## ZrCoSi [P4/nmm], (100) slab, 9.3 Å film
DFT (PBEsol) results
specific surface energy: 2.5 J m⁻²

## SrRh2Ga2 [Fddd], (010) slab, 10.5 Å film
vdW-DF-cx results
remark: doubtful: it includes the strain energy of another functional's geometry
specific surface energy: 1.6 J m⁻²

## V2Al3 [P4/m], (100) slab, 9.0 Å film
optB86b-vdW results
remark: doubtful: it includes the strain energy of another functional's geometry
specific surface energy: 2.3 J m⁻²

## CoPt5Ni6 [Immm], (001) slab, 16.8 Å film
PET-OMat-S (machine-learned potential) results
specific surface energy: 2.0 J m⁻²

## RuPSe [P21/c], (010) slab, 11.8 Å film
DFT-LDA results
remark: doubtful: it includes the strain energy of another functional's geometry
specific surface energy: 1.5 J m⁻²

## Ti3In [Pm-3m], (111) slab, 9.5 Å film
vdW-DF3-opt2 results
remark: doubtful: it includes the strain energy of another functional's geometry
specific surface energy: 1.8 J m⁻²

## CaCo4In6 [I-42m], (001) slab, 4.8 Å film
r2SCAN meta-GGA results
specific surface energy: 1.1 J m⁻²

## Zr3PdAu2Zn3 [P-62m], (10-10) slab, 6.4 Å film
r2SCAN meta-GGA results
remark: doubtful: it includes the strain energy of another functional's geometry
specific surface energy: 1.9 J m⁻²

## MnTiF6 [Fm-3m], (001) slab, 15.8 Å film
HISS results
remark: doubtful: it includes the strain energy of another functional's geometry
specific surface energy: 0.3 J m⁻²

## In5N2PAs2 [Imm2], (100) slab, 7.8 Å film
SevenNet-0 (machine-learned potential) results
specific surface energy: 0.4 J m⁻²

## L12 Fe3Pt, (311) slab, 6.6 Å film
HSE06 hybrid DFT results
remark: doubtful: it includes the strain energy of another functional's geometry
specific surface energy: 1.9 J m⁻²

## Cu2GeS3 [Cmc21], (110) slab, 11.1 Å film
r2SCAN+rVV10 results
specific surface energy: 0.6 J m⁻²

## AlHfNbO6 [P42nm], (100) surface, 7.0 Å film
HSE06 hybrid DFT results
specific surface energy: 1.2 J m⁻²

## MgSnF6 [R-3], (11-20) slab, 13.3 Å film
PET-MAD-S 1.6+D3(BJ) (machine-learned potential) results
specific surface energy: 1.0 J m⁻²

## TiRh2 [Cmmm], (010) slab, 11.8 Å film
rev-vdW-DF2 results
remark: doubtful: it includes the strain energy of another functional's geometry
specific surface energy: 2.7 J m⁻²

## La6SbTe3S2 [C2/m], (010) slab, 13.0 Å film
BEEF-vdW results
remark: doubtful: it includes the strain energy of another functional's geometry
specific surface energy: 0.9 J m⁻²